Calculated properties

r²SCAN predicts that an interstitial H solute at the (011) twin grain boundary in C54-type TiSi₂ (0.88 at./nm² of solute, a < b < c) has a minimum H-Ti distance of 1.83 Å, a minimum H-Si distance of 1.92 Å, a net Bader charge of the H solute atom of -0.53 e and a dilation normal to the GB plane relative to the clean GB of 0.01 Å.

rev-vdW-DF2 gives the reaction H2O* → OH* + H* on Ir(111) precovered with 13.6 F per nm² (1.03 nm² cell) (remark: this method missed its lab check on clean surfaces' barriers) an ETS − EIS, with the adsorbed reactant as initial state of 1.91 eV, a reverse activation barrier from the separately adsorbed products of 0.60 eV and a difference in gas-referenced transition-state energy between the covered and clean surfaces (covered − clean) of -0.34 eV.

GGA-PBEsol gives Cu₃P [P6₃cm, no. 185] (r2SCAN lattice parameters and atomic positions) a mean Fermi velocity vF of 5.84 ×10⁵ m/s.

scalar-relativistic r2SCAN gives the N–Cs pair (neutral atoms, isolated) (μ < 0 if Cs is δ−, lowest-energy electronic solution found) a permanent dipole moment (PDM) at R = 1.8 Å of 5.61 D, a permanent dipole moment (PDM) at R = 2 Å of 5.05 D and a permanent dipole moment (PDM) at R = 2.2 Å of 6.27 D.

optB88-vdW//r2SCAN+rVV10 predicts that the reaction [C6H5N]H* + SiH3(NiPr2) → [C6H5N]SiH3* + HNiPr2 (SiH3(NiPr2) = (diisopropylamino)silane) at a full inhibitor layer of aniline (bound by aniline → C6H6N* + ½ H2; 5.4 per nm²), less one molecule per cell, on Cu(111) (clean surface) (1.48 nm² of surface per supercell) (remark: not checked against measurements; other bonds change too) has a reaction energy with the products still adsorbed, referenced to the separated reactants of 0.94 eV and an overall reaction energy, separated reactants to separated products of 1.57 eV.

LAK on r2SCAN geometries gives an O atom (bonded to 4 Zn; 2.93 Å from the defect) at an O vacancy (charge 0; the missing O was bonded to 1 Ga and 2 Zn; nearest metals Zn at 1.6 Å, Ga at 1.6 Å, Zn at 2.2 Å, Zn at 2.6 Å and Ga at 3.3 Å) in amorphous In-Ga-Zn oxide (In:Ga:Zn = 1:3:6) (remark: such values missed their lab check; a learned potential made the glass) a nuclear quadrupole coupling constant C_Q of ¹⁷O of 2.25 MHz.

rev-vdW-DF2//r2SCAN+rVV10 predicts that the reaction N-H* + Ru(tmm)(CO)3 → N-Ru(CO)3(tmm·H)* (Ru(tmm)(CO)3 = tricarbonyl(trimethylenemethane)ruthenium) at a full inhibitor layer of 2,2,6,6-tetramethyl-3,5-heptanedione (enol) (bound by Hthd + NH2* → C11H19O2* + NH3; 1.7 per nm²), less one molecule per cell, on amorphous Si₃N₄, surface groups: 4.3 NH₂/nm² + 4.3 NH/nm² (1.16 nm² of surface per supercell) (remark: not checked against measurements; from a constrained structure, not a true saddle; its edge-sharing tetrahedra may be unusually reactive; one patch of a glass that a learned potential made; the reference layer relaxed to a lower form; the slab has a lower form; the true top may be higher) has an ETS relative to the separated reactants of 0.50 eV, an activation energy Ea referenced to the adsorbed state of 1.12 eV and an inhibitor-induced shift in transition-state energy (inhibited minus uninhibited surface, each at its best site) of 0.11 eV.

r2SCAN+rVV10 with HSE06 band edges gives an interstitial Cu atom (Cuᵢ) in InAs (optimal growth conditions for doping, Cu at 0 eV on a chemical-potential scale where the pure element is 0) (remark: a lower state may be missing; not checked against measurements) a defect formation energy at the valence band maximum (q = +1) of 0.62 eV and a defect formation energy with EF halfway between the VBM and CBM of 0.84 eV.

r2SCAN+rVV10 predicts that the reaction HfCl3* → HfCl2* + Cl* (further dissociation; following HfCl4 → HfCl3* + Cl*; the grafted Hf is bonded to three O of the surface) on bare surface of amorphous InGaZnO₄ (simulation box cross-sectional area: 1.16 nm2) (remark: one patch of a glass that a learned potential made; other bonds change too; so low a frequency is only rough) has a lower bound for the imaginary frequency ν‡ at the saddle point of 30 cm-1.

r²SCAN gives CaCdPb [P6̄2m, no. 189] an a of 7.793 Å and a lattice parameter c of 4.750 Å.

B2GP-PLYP-D3(BJ)//ωB97X-D3(BJ) gives electron-attachment-induced CO loss from gas-phase Co(CO)₂ giving Co(CO)⁻ (remark: not checked against measurements; the double hybrid and the other functionals disagree; spin-contaminated) a thermochemical reaction threshold ΔE(0 K) of 2.02 eV.

r²SCAN predicts that an extra K atom in amorphous Si3N4 (charge +1, mean over cells) (remark: not checked against measurements; a learned potential made the glass; a saddle is unconfirmed; the guest binds to a flaw of the glass in some cells; a lower path may be missing) has a migration barrier over 10 Å from the lowest-energy site of 5.62 eV.